Calculated properties

niobium vanadium oxide NbVO$_{5}$ in Pnma / GW (G₀W₀@r²SCAN) / computed smallest valence-to-conduction band separation at the same k-point: 3.54 eV / quasi-particle pole strength at the valence band top: 0.71 / QP renormalization factor Z$_{CBM}$: 0.75 / computed E$_{g}$ (with SOC): 3.50 eV / computed SOC-corrected minimum direct gap: 3.54 eV
barium strontium hydride BaSr$_{2}$H$_{6}$ in Immm / HSE06 / computed smallest valence-to-conduction band separation at the same k-point: 2.69 eV / computed E$_{g}$ (with SOC): 1.93 eV
Fe$_{4}$(PO$_{4}$)$_{3}$ in C2/c / HSE06 / computed smallest valence-to-conduction band separation at the same k-point: 0.94 eV
C$_{14}$H$_{12}$ClNO$_{3}$ in P$\bar{1}$ / HSE06 / computed smallest valence-to-conduction band separation at the same k-point: 3.71 eV / computed E$_{g}$ (with SOC): 3.69 eV
Mn$_{2}$(PO$_{4}$)Cl in Pna2$_{1}$ / HSE06 / computed smallest valence-to-conduction band separation at the same k-point: 5.15 eV
cesium indium titanium chloride CsIn$_{2}$TiCl$_{6}$ in C2/m / HSE06 / computed smallest valence-to-conduction band separation at the same k-point: 2.67 eV
AgGeF$_{5}$ in C2/c / r2SCAN / computed smallest valence-to-conduction band separation at the same k-point: 2.60 eV
Mn$_{2}$TeO$_{6}$ in Pbcm / HSE06 / computed smallest valence-to-conduction band separation at the same k-point: 1.95 eV / computed E$_{g}$ (with SOC): 1.66 eV
cesium lithium aluminum phosphide Cs$_{2}$LiAlP$_{2}$ in Ibam / HSE06 / computed smallest valence-to-conduction band separation at the same k-point: 2.43 eV / computed E$_{g}$ (with SOC): 2.24 eV
Bi$_{2}$TaO$_{5}$F in Pca2$_{1}$ / HSE06 / computed smallest valence-to-conduction band separation at the same k-point: 3.96 eV / computed E$_{g}$ (with SOC): 3.37 eV / computed SOC-corrected minimum direct gap: 3.37 eV
Pb$_{2}$CdO$_{2}$ICl in Cm / HSE06 / computed smallest valence-to-conduction band separation at the same k-point: 3.18 eV / computed E$_{g}$ (with SOC): 2.64 eV / computed SOC-corrected minimum direct gap: 2.82 eV
KAgO2 in Pmmm / HSE06 / computed smallest valence-to-conduction band separation at the same k-point: 2.75 eV / computed E$_{g}$ (with SOC): 2.27 eV